Computed values

formula & symmetry & case & method & remark & result & measured \\
\hline
a free-standing (011) film of 8 cation layers cut from polar orthorhombic (Pca21) HfO2 & - & polar axis c, at -1.5% biaxial strain, bare, faces named by its polarization as cut & r2SCAN+rVV10 & not checked against measurements; the film left that phase as it relaxed, and what it became depends on the search & mean metal–ligand bond distance ⟨d⟩ in metal layer 1 numbered from the positive polar face 2.097 Å; mean metal–ligand bond distance ⟨d⟩ in metal layer 2 numbered from the positive polar face 2.123 Å; mean metal–ligand bond distance ⟨d⟩ in metal layer 3 numbered from the positive polar face 2.108 Å; mean metal–ligand bond distance ⟨d⟩ in metal layer 4 numbered from the positive polar face 2.114 Å; mean metal–ligand bond distance ⟨d⟩ in metal layer 5 numbered from the positive polar face 2.114 Å; mean metal–ligand bond distance ⟨d⟩ in metal layer 6 numbered from the positive polar face 2.108 Å & - \\
Si-N bond breaking in silicon nitride (modeled by the cluster Si(NH2)2F-NHSiH3) by an aqueous HF/HOAc etchant & - & 3 extra explicit H2O, [preassociated etchant] = 1 M, associative mechanism & ωB97M-V/SMD//B3LYP-D4 & this method missed its lab check & product complex (PC) electronic energy relative to infinitely separated reactants -175.4 kJ/mol & - \\
4H-SiC & P63mc & P on C's site next to a vacancy of C, 4H polytype, charge 0, spin 1/2, on the hexagonal site of C and the quasi-cubic site of C, about Cs symmetry, nucleus: Si with 3 C at 1.90 to 1.92 Å, with the most spin, mean of 2 alike & HSE & this charge is never the stable one; the isotropic part lacks core polarization & ²⁹Si HFC Axx (principal value of smallest magnitude) -238 MHz; ²⁹Si principal hyperfine coupling constant (intermediate in magnitude) -243 MHz; largest-magnitude principal value of the ²⁹Si hyperfine tensor -326 MHz & - \\
amorphous In-Ga-Zn oxide (In:Ga:Zn = 3:1:1) & - & O atom (bonded to 3 In and 1 Zn; 3.89 Å from the defect) at interstitial H (charge +1; as a hydroxyl; nearest metals In at 2.6 Å, In at 2.7 Å, In at 2.8 Å, Ga at 2.8 Å and In at 3.0 Å) & r²SCAN & not checked against measurements; a learned potential made the glass; without the cell's charged background, about 0.2 eV higher per unit of positive charge; with the core hole its sign may differ & initial-state ΔBE(O 1s) vs. the O mean in the defect-free film 0.10 eV; O 1s binding energy shift in the initial-state approximation, relative to the same atom without the defect 0.16 eV & - \\
decomposition of adsorbed Ta(NH2)I to adsorbed Ta(NH2) and adsorbed I on the nitrogen-terminated (10-11) face of ε-TaN & - & - & r2SCAN+rVV10//rev-vdW-DF2 & this method puts whole depositions too far uphill & ΔE of reaction with adsorbates at infinite separation 0.02 eV & - \\
gaseous CrO2Cl(NH2) & - & name: amidochlorodioxochromium & CCSD(T)//ωB97X-D3(BJ) & not checked against measurements; spin-contaminated & vertical IP 11.07 eV; adiabatic ionization potential 10.64 eV & - \\
SiI3CH3 adspecies on the Si termination of tetragonal WSi2(112) & - & - & rev-vdW-DF2 & - & adsorption zero-point energy difference, adsorbed minus free state 0.01 eV; q_Bader(ads) 0.03 e; adsorption-induced work function change at a coverage of one adsorbate per 1.24 nm² -0.76 eV; wavenumber of the stiffest harmonic adsorbate mode 3040 1/cm & - \\
reaction GeH2F(g) + e⁻ → GeHF⁺(g) + H⁻(g) + e⁻ & - & - & B2GP-PLYP-D3(BJ)//ωB97X-D3(BJ) & not checked against measurements & 0 K thermochemical limit for the reaction 10.98 eV & - \\
P42/nmc-phase Hf0.5Zr0.5O2 with 3.12% Y and 3.12% Ga cation substitution, compensated by vacancies on 1.56% of the O sites & - & fully relaxed, single Hf15Zr15YGaO63 SQS & r2SCAN+rVV10 & - & volume per cation 33.40 Å3 & - \\
VSi2 & P6222 & (10-12) surface, outer planes as cut: Si/Si2/Si/Si at depths of 0.0/0.4/0.9/1.2 Å & optB88-vdW//rev-vdW-DF2 & not checked against measurements & work function Φ 5.12 eV & VSi2 (P6222): work function 3.2 eV (298 K) \\
amorphous MoO3 slab with a surface OH density of 4.1 per nm², modeling the native oxide on molybdenum & - & reaction OH* + BuPO3H2 → O2P(OH)Bu* + H2O (BuPO3H2 = butylphosphonic acid), 1.46 nm² supercell, gas pressure 10 Pa & transition-state theory on ωB97M-V//r2SCAN+rVV10 & not checked against measurements; one patch of a glass that a learned potential made; the path is probably at a poor site & Arrhenius-form activation energy for release of the gaseous product from the surface at 250 °C 1.07 eV; decadic logarithm of the rate constant for release of the gaseous product from the surface in s⁻¹ at 250 °C 6.8 & - \\
two-atom system of uncharged Na and S in free space & - & zero of energy at infinitely separated atoms, lowest electronic state obtained & scalar-relativistic Hartree-Fock & not checked against measurements & interaction energy at a separation of 0.125 Å 9086.5 eV; interaction energy at a separation of 0.15 Å 6700.7 eV; interaction energy at a separation of 0.2 Å 3947.8 eV; interaction energy at a separation of 0.25 Å 2483.9 eV; interaction energy at a separation of 0.3 Å 1653.0 eV; interaction energy at a separation of 0.35 Å 1159.5 eV & - \\
gas-phase reaction GeMe(NH2)3 → Ge(NH2)3 + Me & - & - & ωB97M-V//PBE0-D3(BJ) & - & BDE_298 324.8 kJ/mol; reaction free energy at 298 K and 1 bar 278 kJ/mol; reaction free energy at 500 K and 1 bar 246 kJ/mol; reaction free energy at 700 K and 1 bar 213 kJ/mol & - \\
SiOCN glass (H atomic fraction 11%, model stoichiometry Si40O40N18C10H14) & - & reaction Si-N + H2 → Si-H + H-N of one molecule with one Si-N bond, at one 1.74 Å bond picked for a low transition state, with the attacked Si bonded to 1 O, 1 N and 2 C, and the leaving N to 1 H and 2 Si at angles of 113° and 121° to the bond & r2SCAN+rVV10 & this method missed its lab check on reaction energies; the glass is a bond-switching model & reaction free energy ΔG (T = 25 °C, p = 1 bar for each gas) 1.34 eV; reaction free energy ΔG (T = 400 °C, p = 1 bar for each gas) 1.80 eV; reaction free energy ΔG (T = 900 °C, p = 1 bar for each gas) 2.43 eV & - \\
methyl-functionalized amorphous SiO2 (model of SiOCH) with 2.8 Si-CH3/nm² and 1.4 OH/nm² & - & reaction Ru(PhEt)(Et-chd) → Ru(PhEt)* + Et-chd (Ru(PhEt)(Et-chd) = (1-ethyl-1,4-cyclohexadiene)(ethylbenzene)ruthenium), 1.45 nm² supercell, gas pressure 10 Pa & transition-state theory on rev-vdW-DF2//r2SCAN+rVV10 & this method missed its lab check on sticking probabilities; a lower path may exist; an upper limit; from a constrained structure, not a true saddle; one patch of a glass that a learned potential made; other bonds change too; the final products' energy is unknown; the product isn't quite the equation's; the slab may have a lower form; with estimated vibrations & log10 of the net turnover frequency in s⁻¹ at 150 °C, neglecting competing reactions -16.9; log10 of the net turnover frequency in s⁻¹ at 250 °C, neglecting competing reactions -14.2; log10 of the net turnover frequency in s⁻¹ at 350 °C, neglecting competing reactions -12.3; log10 of the net turnover frequency in s⁻¹ at 450 °C, neglecting competing reactions -10.9 & - \\
gas-phase dissociative electron attachment e⁻ + Si(NMe2)3(OMe) → Si(NMe2)2(OMe) + NMe2⁻ & - & - & B2GP-PLYP-D3(BJ)//ωB97X-D3(BJ) & not checked against measurements & 0 K thermochemical limit for the reaction 3.80 eV & - \\
the gas-phase dissociative electron attachment e⁻ + SiHClI2 → SiClI2⁻ + H & - & - & B2GP-PLYP-D3(BJ)//ωB97X-D3(BJ) & not checked against measurements & 0 K thermochemical limit for the reaction 0.44 eV & - \\
[CH3][N]1[Si]2[N]([CH3])[C]12[CH3] adsorbed on Co(0001) & - & - & RPBE//rev-vdW-DF2 & the same calculation in rev-vdW-DF2 missed its lab check & formation energy referenced to gas-phase CH4, NH3, SiH4 and H2 4.15 eV & - \\
AuAl2 & Fm-3m, #225 & interstitial oxygen (O_i) diffusion & RPBE on rescaled r2SCAN geometries & not checked against measurements & activation barrier for 3D migration neglecting zero-point vibrational energy 0.19 eV; Em for 3D diffusion (incl. r2SCAN ZPE) 0.17 eV & - \\
bare Mo(110) & - & reaction Mo(PhEt)2 → C16H19Mo* + H* (by C-H scission; Mo(PhEt)2 = bis(ethylbenzene)molybdenum) at a full inhibitor layer of 3-hexyne (bound by hexyne → C6H9* + ½ H2; 3.3 per nm²), less one molecule per cell,, 1.54 nm² cell & optB88-vdW//r2SCAN+rVV10 & not checked against measurements & activation energy Ea referenced to the adsorbed state 0.97 eV & - \\
gas-phase electron-impact dissociative ionization TeO + e⁻ → Te⁺ + O + 2e⁻ & - & - & CCSD(T)//ωB97X-D3(BJ) & not checked against measurements & 0 K thermochemical limit for the reaction 12.53 eV & - \\
amorphous Si28B6P4O75 (BPSG, 3 B : 2 P : 14 Si) & - & one NH3 molecule, at the limiting constriction of one cell, ringed by 5 Si, 1 B, 1 P and 7 O atoms, centre 2.14 Å from the nearest atom of the unperturbed matrix, nearest contact H–O at 2.12 Å, in the transition state & r2SCAN+rVV10 & the glass is a bond-switching model; a lower path may be missing & 7th highest harmonic eigenfrequency of the guest with the glass immobilised 570 1/cm; 8th highest harmonic eigenfrequency of the guest with the glass immobilised 540 1/cm; 9th highest harmonic eigenfrequency of the guest with the glass immobilised 340 1/cm; 10th highest harmonic eigenfrequency of the guest with the glass immobilised 300 1/cm; 11th highest harmonic eigenfrequency of the guest with the glass immobilised 220 1/cm & - \\
gas-phase dissociative electron attachment e⁻ + Ge(OH)(acac) → Ge(OH) + acac⁻ & - & acac: acetylacetonato & r2SCAN-D4//ωB97X-D3(BJ) & not checked against measurements & 0 K thermochemical limit for the reaction 1.34 eV & - \\
the reaction cyclo[CH(SiH)CHCHCHCH]* → cyclo[CH(Si)CHCHCHCH]* + H* on Co/Si-terminated CoSi2(110) & - & - & RPBE//rev-vdW-DF2 & the saddle has no imaginary mode on a rigid slab & activation energy from the adsorbed reactant 0.05 eV & - \\
amorphous In-Ga-Zn-O (In:Ga:Zn = 2:1:2) & - & O atom (bonded to 1 In, 1 Ga and 2 Zn; 3.64 Å from the defect) at interstitial H (charge +1; as a hydroxyl; nearest metals Ga at 2.3 Å, Zn at 2.4 Å, Ga at 2.5 Å, Ga at 2.9 Å and In at 3.3 Å) & LAK on r2SCAN geometries & such values missed their lab check; a learned potential made the glass; includes a lasting rearrangement of the glass & NQCC C_Q for ¹⁷O -1.48 MHz & - \\
amorphous indium gallium oxide with an atomic In:Ga ratio of 1:1 & - & Ga atom (with a share of the trapped electrons; neighbours O at 1.86, 1.88 and 1.97 Å; nearest metal Ga at 2.58 Å; 1.53 Å from the defect) at an O vacancy (charge 0; the missing O was bonded to 1 In and 2 Ga; nearest metals Ga at 1.5 Å, Ga at 1.6 Å, In at 2.3 Å, In at 3.5 Å and Ga at 3.6 Å) & r²SCAN & such values missed their lab check; a learned potential made the glass; includes a lasting rearrangement of the glass & ⁷¹Ga quadrupolar coupling constant C_Q 23.8 MHz; EFG asymmetry parameter η 0.39 & - \\
bare In0.5Ga0.5As(110) & - & recoil ejection of As from the surface, kick along the outward normal to the As atom, which has 2 As-In and 1 As-Ga bonds to the surface and is outermost, 1.46 nm² cell at 0 K & RPBE on r2SCAN geometries & not checked against measurements & ΔE for removal of neutral As to infinity (all atoms frozen) 4.52 eV & - \\
Nb & Im-3m, #229 & freestanding NW (wire axis ∥ [100], D = 0.65 nm), 6 atoms/cell & RPBE on rescaled r2SCAN geometries & not checked against measurements & formation energy per atom relative to the parent bulk crystal at 0 K 1.413 eV atom⁻¹; effective surface energy γ_eff at 0 K (excess energy per nominal area) 1.98 J m⁻² & - \\
pre-reaction complex of the gas-phase protolysis MoOF4 + CH3OH → MoO(CH3O)F3 + HF & - & spin multiplicity 1 & PBE0-D3(BJ)//ωB97X-D3(BJ) & not checked against measurements & enthalpy relative to the separated reactants at 298 K -69.0 kJ/mol & - \\
SrAuCd & Pnma, #62 & geometry optimized at the r²SCAN level, axis convention b < a < c & PBEsol + Boltzmann transport with a constant mean free path & the same calculation in r2SCAN missed its lab check & single-band carrier concentration at 295 K from the absolute value of the mean RH 3.89 ×10²² cm⁻³; Hall mobility per nm of mean free path at 295 K 0.880 cm² V⁻¹ s⁻¹ & - \\
cyclo[CH(Si)CHCHCHCH] on Si-terminated PtSi(011) (axes b < a < c) & - & - & rev-vdW-DF2 & this method missed its lab check & energy of formation from SiH4(g), CH4(g) and H2(g) 4.52 eV & - \\
amorphous gallium zinc oxide with an atomic Ga:Zn ratio of 5:1 & - & Ga atom (bonded to 4 O at 1.81 to 1.94 Å), pristine, quenched model 1 & r2SCAN with semicore states & such values missed their lab check; a learned potential made the glass & ⁷¹Ga quadrupolar coupling constant C_Q -21.3 MHz & - \\